DFT results

r²SCAN+rVV10 gives H2O adsorbed on a full inhibitor layer of methanethiol (bound by MeSH → CH3S* + ½ H2; 6.3 per nm²) on Ru (0001), bare (1.57 nm² cell) a d(H_ads–S_surf), shortest of 2.36 Å and an adsorbate net charge from Bader analysis of -0.06 e.
r²SCAN+rVV10 predicts that H2O adsorbed on a full inhibitor layer of butanethiol (bound by BuSH → C4H9S* + ½ H2; 5.4 per nm²) on Pt (111), bare (1.67 nm² cell) (remark: the reference surface relaxed to a lower form) has a d(H_ads–S_surf), shortest of 2.40 Å and an adsorbate net charge from Bader analysis of -0.05 e.